Computed values

tetragonal Ba2FeNbO6 [P4/mmm], -0.8% equibiaxial strain in (110) by DFT-PBEsol → calculated band gap 0.0 eV